[PBEsol ΔSCF on r2SCAN+rVV10 geometries] hydroxylated (-111) surface of monoclinic HfO2 (2.3 terminal OH/nm², 2.3 bridging OH/nm², 2.3 H2O/nm²), surface Hf atom (bonded to 6 O, and to O of the adsorbate; 1.9 Å below the adsorbate-free surface's top heavy atom) beside intact adsorbed acetic acid, at a coverage of 0.76/nm² (remark: its lab check passed, but had no case like this; its calibration, in a metal, may not carry over; at best metastable, as a reacted form is lower; less sure for a transition metal in a compound): Hf 4f7/2 binding energy (referenced to the vacuum level of the adsorbate-free surface, calibrated to one measured line) = 20.85 eV